Calculated properties

Crystal; Symmetry; Case; Method; Remark; Result
AlB₂; P6/mmm, #191; dilute Ba substituting for Al; r2SCAN meta-GGA; -; "solution energy at the solubility limit 9.18 eV; ΔV 23.3 Å³ per solute atom"
C49 TiSi₂; -; dilute As solute; r2SCAN meta-GGA; it replaces Si; "solution energy at the solubility limit 0.99 eV; ΔV 3.9 Å³ per solute atom"
SrPdIn₄; Cmcm, #63; dilute As solute; r2SCAN meta-GGA; it replaces In; "solution energy at the solubility limit 1.18 eV; ΔV -3.1 Å³ per solute atom"
Sn₃Ge; P4̄m2, #115; dilute P solute; r2SCAN meta-GGA; it replaces Sn; "solution energy at the solubility limit 0.44 eV; ΔV -11.2 Å³ per solute atom"
B2 RuAl; Pm3̄m, #221; dilute Fe solute; r2SCAN meta-GGA; it replaces Al; "solution energy at the solubility limit 0.15 eV; ΔV -0.9 Å³ per solute atom; solute magnetic moment 2.9 μ_B"
Co2Al9; P21/c; dilute Pd solute; r2SCAN meta-GGA; it replaces Co; "solution energy at the solubility limit 0.10 eV; ΔV 7.6 Å³ per solute atom"
Mo₂Ga₂C; P6₃/mmc, #194; dilute N substituting for C; r2SCAN meta-GGA; -; "solution energy at the solubility limit 1.20 eV; ΔV -3.4 Å³ per solute atom"
MnFe6Ga6; Immm; dilute Al solute; r2SCAN meta-GGA; it replaces Ga; "solution energy at the solubility limit 0.06 eV; ΔV -0.7 Å³ per solute atom; solute magnetic moment -0.1 μ_B"
DyNi₂Ga₃; P6/mmm, #191; dilute W solute; r2SCAN meta-GGA; it replaces Ga; "solution energy at the solubility limit 1.31 eV; ΔV 3.6 Å³ per solute atom"
CoNi₃Si₄; P2₁/m, #11; dilute Rh solute; r2SCAN meta-GGA; it replaces Co; "solution energy at the solubility limit 0.05 eV; ΔV 5.4 Å³ per solute atom"
Ti₂Ge₃Si; C222₁, #20; dilute As solute; r2SCAN meta-GGA; it replaces Si; "solution energy at the solubility limit 0.32 eV; ΔV 2.6 Å³ per solute atom"
α-Co₂Si; -; dilute Ge solute; r2SCAN meta-GGA; it replaces Si; "solution energy at the solubility limit 0.32 eV; ΔV 2.7 Å³ per solute atom"
V₂C; P3̄m1, #164; dilute P solute; r2SCAN meta-GGA; it replaces C; "solution energy at the solubility limit 2.89 eV; ΔV 8.8 Å³ per solute atom"
SrCu4Sn2; I4/mcm; dilute In solute; r2SCAN meta-GGA; it replaces Sn; "solution energy at the solubility limit 0.16 eV; ΔV 0.1 Å³ per solute atom"
Ti4GeSi3; P21/m; dilute Ta solute; r2SCAN meta-GGA; it replaces Ti; "solution energy at the solubility limit 0.11 eV; ΔV 0.3 Å³ per solute atom"
AlTiN₂; P4/mmm, #123; dilute Ca solute; r2SCAN meta-GGA; it replaces Al; "solution energy at the solubility limit -1.28 eV; ΔV 8.4 Å³ per solute atom"
Hf5Ge3; P63/mcm; dilute Sb solute; r2SCAN meta-GGA; it replaces Ge; "solution energy at the solubility limit 0.34 eV; ΔV 7.3 Å³ per solute atom"
SrPdSn3; I4mm; dilute Mn solute; r2SCAN meta-GGA; it replaces Pd; "solution energy at the solubility limit 0.50 eV; ΔV 5.5 Å³ per solute atom; solute magnetic moment 3.8 μ_B"
Co₂N; Pnnm, #58; dilute Ca substituting for Co; r2SCAN meta-GGA; -; "solution energy at the solubility limit 1.67 eV; ΔV 12.3 Å³ per solute atom"
Pd4S; P-421c; dilute Mn solute; r2SCAN meta-GGA; it replaces Pd; "solution energy at the solubility limit 0.59 eV; ΔV 1.2 Å³ per solute atom; solute magnetic moment 4.1 μ_B"
D024 ZrPd3; P63/mmc; dilute Si solute; r2SCAN meta-GGA; it replaces Zr; "solution energy at the solubility limit 1.13 eV; ΔV -6.9 Å³ per solute atom"
TiW₇; P4/mmm, #123; dilute Cu solute; r2SCAN meta-GGA; it replaces W; "solution energy at the solubility limit 1.76 eV; ΔV -2.2 Å³ per solute atom"
Y₈CoIn₃; P6₃mc, #186; dilute Al solute; r2SCAN meta-GGA; it replaces In; "solution energy at the solubility limit 0.02 eV; ΔV -5.0 Å³ per solute atom"
Ba₂In; Pnma, #62; dilute Si solute; r2SCAN meta-GGA; it replaces In; "solution energy at the solubility limit 0.16 eV; ΔV -10.3 Å³ per solute atom"
tetragonal Fe2B; I4/mcm; dilute Zr solute on Fe's site; r2SCAN meta-GGA; -; "solution energy at the solubility limit 3.17 eV; ΔV 10.3 Å³ per solute atom; solute magnetic moment -0.2 μ_B"
orthorhombic perovskite CaRuO₃; -; dilute Mo solute; r2SCAN meta-GGA; it replaces Ru; "solution energy at the solubility limit 0.76 eV; ΔV 1.9 Å³ per solute atom; solute magnetic moment -0.2 μ_B"
SrRh₂Ge₂; I4/mmm, #139; dilute Ga solute; r2SCAN meta-GGA; it replaces Ge; "solution energy at the solubility limit -0.13 eV; ΔV 1.7 Å³ per solute atom"
Ti₇TaN₈; Fm3̄m, #225; dilute O substituting for N; r2SCAN meta-GGA; -; "solution energy at the solubility limit 0.20 eV; ΔV 1.0 Å³ per solute atom"
Mo₂C; P3̄1m, #162; dilute Pd solute; r2SCAN meta-GGA; it replaces Mo; "solution energy at the solubility limit 1.34 eV; ΔV 0.8 Å³ per solute atom"
Hf2AlSi2; Immm; dilute Co solute; r2SCAN meta-GGA; it replaces Al; "solution energy at the solubility limit 0.21 eV; ΔV -6.2 Å³ per solute atom"
UAu2; P6/mmm; dilute Mn solute; r2SCAN meta-GGA; it replaces Au; "solution energy at the solubility limit 0.40 eV; ΔV 1.1 Å³ per solute atom; solute magnetic moment 4.2 μ_B"
Ta₃Al₂C; P4₁32, #213; dilute Pd solute; r2SCAN meta-GGA; it replaces Al; "solution energy at the solubility limit 0.52 eV; ΔV 0.3 Å³ per solute atom"